Calculated properties

## TlRbBr3 (R-3, rhombohedral), V_Tl× defect (site 1 of 2), vs. pure elements, 40 atoms/cell
PET-OMAD-S+D3(BJ) (machine-learned potential) results
defect formation enthalpy ΔHf: 1.30 eV

## Pd5In (R32), neutral B interstitial, 24-atom cell, Pd-rich
DFT-HSE06 results
remark: doubtful: it includes the strain energy of another functional's geometry
defect formation enthalpy ΔHf: -0.40 eV

## Zn4CuHf5 (P4/mmm, tetragonal), V_Hf× defect (site 1 of 3), vs. pure elements, 40 atoms/cell
PET-OMat-S (machine-learned potential) results
defect formation enthalpy ΔHf: 1.53 eV

## GaCu2Hf2 (P4/mbm, tetragonal), V_Cu× defect, vs. pure elements, 30 atoms/cell
r2SCAN+SOC results
remark: doubtful: it includes the strain energy of another functional's geometry
defect formation enthalpy ΔHf: 1.25 eV